r2SCAN with semicore states run on amorphous indium gallium zinc oxide with an atomic ratio of In:Ga:Zn = 10:1:1, In atom (bonded to 6 O at 2.15 to 2.22 Å), non-defective cell, melt-quench realization 1 (remark: such values missed their lab check, which had only other elements; a learned potential made the glass) finished: C_Q(¹¹⁵In) = -38 MHz
PBEsol on HSE06 geometries run on Si, substitutional C impurity adjacent to a F interstitial defect, charge 0, spin 1/2, about Cs symmetry, nucleus: Si with 1 F at 1.75 Å and 3 Si at 2.33 Å, 3.54 Å from the atom with the most spin (remark: this charge is never the stable one; probably depends on the cell's size) finished: spin density integrated over the atom's Voronoi cell = 0.009 electrons
r2SCAN on r2SCAN+rVV10 geometries run on unsupported (001) nanosheet of 6 cation layers taken from the θ polymorph of Al2O3 (C2/m), Miller indices referred to a 11.8 × 2.9 × 5.6 Å cell, 2×1 surface cell, 2 HCl adsorbed per 34 Å² cell on each surface (remark: not checked against measurements) finished: specific surface energy (mean of both faces, relative to the crystal and free HCl at 0 K) = 0.03 J/m^2, total energy minus the energies of α-phase bulk (corundum, R-3c) and isolated HCl at 0 K = 60.2 meV per cation, energy of the crystal that it was cut from relative to the bulk α (corundum, R-3c) phase = 54.6 meV per cation, adsorption energy per HCl relative to the bare film (negative if favorable) = -2.638 eV
r²SCAN run on amorphous indium gallium zinc oxide with an atomic ratio of In:Ga:Zn = 1:1:2, Zn atom (bonded to 4 O; 2.51 Å from the defect) at interstitial H (charge +1; as a hydroxyl; nearest metals Zn at 2.2 Å, Zn at 2.5 Å, In at 2.6 Å, In at 2.8 Å and In at 2.8 Å) (remark: such values missed their lab check; a learned potential made the glass) finished: C_Q(⁶⁷Zn) = -28.9 MHz, η_Q = 0.59
HSE run on Al7 Ga1 N8 [Cm], Be dopant on an Al site, alloy with ordered site occupancy, 4b crystallographic site with 4 adjacent nitrogen atoms, 1.89 Å away on average (remark: the host's gap may be too narrow; not checked against measurements) finished: charge-state transition level (0/1-) referenced to the VBM = 0.94 eV, charge-state transition level (0/1-) under the CBM = 4.29 eV
rev-vdW-DF2 run on bare monoclinic HfO2(-111), ordered monolayer of the phosphonic acid C11H23O3P (R-PO(OH)2 → RPO3H* + H*, R = undec-10-enyl, H* on a surface anion), 4.58 molecules per nm², 2 per cell (remark: not checked against measurements; a proton has passed between the heads, so the equation gives their average form) finished: energy of reaction per attached molecule starting from the unfunctionalised substrate and the gas (negative if downhill) = -3.34 eV, areal reaction energy ΔE/A (uncoated surface and gas as reference, ΔE < 0 favorable) = -15.3 eV/nm²
r2SCAN+rVV10 run on amorphous InGaZnO4 with 6.9 OH groups/nm², C atom (in C10H14InO4; bonded to H and 2 C; one of 2 alike) of the adsorbed product of the step O-H* + In(acac)3 → O-In(acac)2* + Hacac, adsorbed at an areal density of 0.86/nm² (remark: one small patch, and a learned potential made the glass; the surface is metastable, as it has a lower form; the product may have lower forms) finished: carbon–hydrogen bond length = 1.08 angstrom, length of the C–C bond = 1.40 angstrom, height relative to the topmost heavy atom of the surface before adsorption = 1.0 angstrom
LDA on r2SCAN+rVV10 geometries run on a proton bound to O at the 180° domain wall on (010) in polar orthorhombic (Pca21) ZrO2, with the tetragonal pattern kept and the polar layers in register, charge +1, defect at (0.25, 0.75, 0.25) of the non-polar parent's cell, 3-fold O site, one defect per 54 Å² of wall, wall moving with oxygen staying in its cation tetrahedron (remark: not checked against measurements) finished: energy barrier for moving the defect-free domain wall over the same wall area = 0.174 eV